Simulation summary

Calculations on HfFeSb (#216) (elements: Hf and Sb) with r2SCAN yield an energy of the cheapest swap of Hf and Sb of 3.63 eV.